r²SCAN gives Ni3RuSi4 (Pm) a colour CIELAB (L*) of 75, a colour CIELAB (a*) of -1, a colour CIELAB (b*) of 4 and a colour CIELAB (C*) of 4.
r²SCAN gives TiCuZn (P-6m2) an interband ε2 (3 eV) of 11 and an interband ε2 (5 eV) of 13.
r²SCAN gives ScTi2In (Ama2) a nearest neighbours (Ti–Ti) of 2.90 Å and a nearest neighbours (Sc–In) of 2.92 Å.
r²SCAN gives Ga7BN8 (Cm) a distance to the next valence band of 0.01 eV.